DFT results

Compound  Symmetry  Case  Functional  Remark  E_surf [J m⁻²]
Ca3Mg4Sc  P4/mmm  (110) surface, 5.3 Å film  PET-OMAD-S (machine-learned potential)  -  0.6
ordered Ba0.5Sr0.5PtGa  P-3m1  (11-20)-oriented surface, d_slab = 6.5 Å  optB88-vdW  doubtful: it includes the strain energy of another functional's geometry  0.9
S1 Si1 Y2  I41/amd  (101)-oriented surface, d_slab = 10.1 Å  r2SCAN  -  1.3
PdAu2In  I-4m2  (100) surface, 10.3 Å film  r2SCAN+D3(BJ)  -  1.4
tolovkite (IrSbS)  P213  (001) surface, 9.0 Å film  HISS  doubtful: it includes the strain energy of another functional's geometry  1.4
nickel tantalate  P42/mnm  (100)-oriented surface, d_slab = 7.1 Å  SevenNet-0 (machine-learned potential)  -  1.0
La4 Se3 Sn1  I4/mmm  (100)-oriented surface, d_slab = 12.3 Å  HISS  doubtful: it includes the strain energy of another functional's geometry  0.5
Mo2 Ta1 Ti1  Cmcm  (001)-oriented surface, d_slab = 4.5 Å  EAM (force field)  -  1.9
Cu1 Ga1 V2  P21/m  (010)-oriented surface, d_slab = 6.2 Å  LDA  doubtful: it includes the strain energy of another functional's geometry  2.3
Br1 Cl5 Cs2 Ge1  I4mm  (100)-oriented surface, d_slab = 11.0 Å  HSE06  -  0.1
Mg2 Ni1 Si1  P63/mmc  (11-20)-oriented surface, d_slab = 4.1 Å  HSE06  doubtful: it includes the strain energy of another functional's geometry  1.1
Mg1 Pd4 Sc1 Sn2  R-3m  (11-20)-oriented surface, d_slab = 4.6 Å  PET-OMat-S (machine-learned potential)  -  0.9